Simulation summary

AgAu5Sb in P4/mmm, No. 123 (-4.5% biaxial strain parallel to (100)) was studied in DFT (r2SCAN) (remark: doubtful), where its E(ε) − E(0) equals 22.89 meV atom⁻¹.
Within DFT-PBEsol, Al2Ga4AsSb5 in C2, No. 5 (under biaxial strain of +1% in the (001) plane, other dimensions fixed) is found to have an E(ε) − E(0) of 1.974 meV atom⁻¹ and an average in-plane stress (tensile positive) of 1.271 GPa.
Within MACE-MPA-0 (machine-learned potential), InBiS2 in R-3m (+0.8% biaxial strain in the (0001) plane) is found to have an E(ε) − E(0) of 1.446 meV atom⁻¹ and an average in-plane stress (tensile positive) of 1.096 GPa.
B2 W0.5Mo0.5 (-1% biaxial strain parallel to (001)) was studied in SevenNet-0 (machine-learned potential), where its E(ε) − E(0) equals 2.550 meV atom⁻¹ and its average in-plane stress (tensile positive) equals -2.516 GPa.
Within DFT (r2SCAN), ordered In0.25Ga0.375Al0.375As in P3m1, No. 156 (-2.4% biaxial strain parallel to (10-10)) is found to have an E(ε) − E(0) of 13.39 meV atom⁻¹ and an average in-plane stress (tensile positive) of -3.733 GPa.
A 2D form of SnS2 (ε_biax = +1% in plane) was studied in PBEsol+D3(BJ), where its E(ε) − E(0) equals 2.084 meV atom⁻¹ and its mean normal membrane stress (tension positive) equals 0.912 N/m.
Sc3CuSiS7 in P63 (+3.38% shear strain between [1-100] and [11-20]) was studied in MACE-MPA-0+D3(BJ) (machine-learned potential), where its E(ε) − E(0) equals 2.454 meV atom⁻¹ and its shear stress τ equals 1.295 GPa.
Within MACE-MPA-0+D3(BJ) (machine-learned potential), SiSe2 in P-3m1 (+2.25% biaxial strain in the (0001) plane) is found to have an E(ε) − E(0) of 11.89 meV atom⁻¹ and an average in-plane stress (tensile positive) of 3.909 GPa.
SrMgSi in Pnma (+2% uniaxial strain along [100], other dimensions held) was studied in DFT-PBEsol, where its E(ε) − E(0) equals 2.947 meV atom⁻¹ and its uniaxial stress σ (positive in tension) equals 1.920 GPa.
Within PET-OMat-S (machine-learned potential), CuNpPO in P4/nmm, No. 129 (+1.6% uniaxial strain parallel to [001]) is found to have an E(ε) − E(0) of 1.347 meV atom⁻¹ and a uniaxial stress σ (positive in tension) of 1.975 GPa.
Within DFT-PBEsol, scheelite-type ReRbO4 (under biaxial strain of +3% in the (100) plane, other dimensions fixed) is found to have an E(ε) − E(0) of 4.083 meV atom⁻¹ and an average in-plane stress (tensile positive) of 1.061 GPa.
Within DFT (r2SCAN), NaBa2O6At in Fm-3m (-3.6% uniaxial strain along [001]) is found to have an E(ε) − E(0) of 9.790 meV atom⁻¹ and a uniaxial stress σ (positive in tension) of -5.805 GPa.
CaC4O4 in I41/amd (-1.6% uniaxial strain along [100]) was studied in CHGNet 0.3.0 (machine-learned potential), where its E(ε) − E(0) equals 0.892 meV atom⁻¹ and its uniaxial stress σ (positive in tension) equals -1.376 GPa.
Pt4Pd in C2/m, No. 12 (+0.5% uniaxial strain parallel to [010]) was studied in SevenNet-l3i5 (machine-learned potential), where its E(ε) − E(0) equals 0.195 meV atom⁻¹ and its uniaxial stress σ (positive in tension) equals 0.792 GPa.
Within SevenNet-l3i5 (machine-learned potential), VSe in P63/mmc, No. 194 (+1.6% uniaxial strain parallel to [1-100]) (remark: not the ground state) is found to have an E(ε) − E(0) of 1.133 meV atom⁻¹ and a uniaxial stress σ (positive in tension) of 1.304 GPa.
Within DFT (LDA), BiAgSrBa in F-43m, No. 216 (-1% biaxial strain parallel to (111)) is found to have an E(ε) − E(0) of 1.441 meV atom⁻¹ and an average in-plane stress (tensile positive) of -0.688 GPa.
Within PBEsol+D3, CsKTeF6 in P312 (+3.6% shear strain between [0001] and [11-20]) is found to have an E(ε) − E(0) of 0.825 meV atom⁻¹ and a shear stress τ of 0.326 GPa.
TiTa2Si3C6 in P3m1, No. 156 (under biaxial strain of +3% in the (11-20) plane, other dimensions fixed) was studied in DFT (r2SCAN), where its E(ε) − E(0) equals 31.74 meV atom⁻¹ and its average in-plane stress (tensile positive) equals 13.26 GPa.
K2NiH4 in I4/mmm (+1.5% shear strain between [001] and [100]) was studied in DFT-PBEsol, where its E(ε) − E(0) equals 0.092 meV atom⁻¹ and its shear stress τ equals 0.120 GPa.
Within DFT-PBEsol, PbGeTe6 in P4/mmm, No. 123 (+1.6% biaxial strain parallel to (110)) (remark: doubtful) is found to have an E(ε) − E(0) of 2.589 meV atom⁻¹.
Pb4SnSe5 in R-3m, No. 166 (-1.2% uniaxial strain parallel to [1-100]) was studied in DFT-PBEsol, where its E(ε) − E(0) equals 0.644 meV atom⁻¹ and its uniaxial stress σ (positive in tension) equals -0.606 GPa.
Within SevenNet-l3i5 (machine-learned potential), Nb2SbO7F in Cmmm, No. 65 (-1.5% biaxial strain parallel to (001)) is found to have an E(ε) − E(0) of 9.758 meV atom⁻¹ and an average in-plane stress (tensile positive) of -8.725 GPa.
Within SevenNet-l3i5 (machine-learned potential), Nb3Au in Pm-3n (-1.2% biaxial strain in the (001) plane) is found to have an E(ε) − E(0) of 4.600 meV atom⁻¹ and an average in-plane stress (tensile positive) of -3.433 GPa.
Within DFT (r2SCAN), Cd2SrAs2 in P-3m1, No. 164 (-0.8% uniaxial strain parallel to [0001]) is found to have an E(ε) − E(0) of 0.529 meV atom⁻¹ and a uniaxial stress σ (positive in tension) of -0.614 GPa.
Si2C3 in C2/m, No. 12 (+1% uniaxial strain parallel to [100]) was studied in Tersoff (force field) (remark: doubtful: it relaxed to a cell whose proportions differ from the given one's by over 8%), where its E(ε) − E(0) equals 2.269 meV atom⁻¹ and its uniaxial stress σ (positive in tension) equals 6.238 GPa.
AgNiPd6 in P4/mmm, No. 123 (+0.5% uniaxial strain parallel to [001]) was studied in MACE-MPA-0 (machine-learned potential), where its E(ε) − E(0) equals 0.084 meV atom⁻¹ and its uniaxial stress σ (positive in tension) equals 0.357 GPa.
Within DFT-PBEsol, rhombohedral FeLaO3 (-2% uniaxial strain parallel to [11-20]) (remark: doubtful) is found to have an E(ε) − E(0) of 1.510 meV atom⁻¹ and a uniaxial stress σ (positive in tension) of -2.289 GPa.
Ti3GeN2 in P63/mmc, No. 194 (-1.5% biaxial strain parallel to (11-20)) was studied in MACE-MPA-0 (machine-learned potential), where its E(ε) − E(0) equals 7.202 meV atom⁻¹ and its average in-plane stress (tensile positive) equals -6.653 GPa.
Within MACE-MPA-0 (machine-learned potential), BaCuBiS3 in P21/m (+1.5% uniaxial strain along [010]) is found to have an E(ε) − E(0) of 1.254 meV atom⁻¹ and a uniaxial stress σ (positive in tension) of 1.023 GPa.
Within SOGGA, NbAs2 in C2/m, No. 12 (-1% biaxial strain parallel to (100)) is found to have an E(ε) − E(0) of 3.252 meV atom⁻¹ and an average in-plane stress (tensile positive) of -2.701 GPa.
Within rev-vdW-DF2, Bi2SbTe3 in P-3m1, No. 164 (-1.5% uniaxial strain parallel to [0001]) is found to have an E(ε) − E(0) of 0.907 meV atom⁻¹ and a uniaxial stress σ (positive in tension) of -0.463 GPa.
Within DFT-PBEsol, CsTmS2 in R-3m (+2% biaxial strain in the (0001) plane) (remark: doubtful: the reference from which the result counts may be unsound) is found to have an E(ε) − E(0) of -3.488 meV atom⁻¹.